- hafnium titanium tungsten nitride (HfTiWN3) (I4mm): DFT (PBEsol) lowest q = 0 optical phonon frequency ν_opt (minus sign if imaginary) 58.36 1/cm
- B2 RuAl (Pm-3m), +1.5% biaxial strain in the (110) plane: r2SCAN meta-GGA theoretical density 7.867 g cm⁻³, mean NN distance 2.578 Å, shortest Ru–X distance (X in the first shell) 2.578 Å, maximum first-shell Ru–neighbour separation r_max 2.621 Å, (110) out-of-plane strain -1.036 % [expt.: unstrained RuAl (B2, Pm-3m): density 7.95 g/cm³]